DFT results

Formula, Space group, Method, Drude plasma frequency [eV]
barium nitride BaN6, P63/m, "r2SCAN, from the optical spectrum", 0.87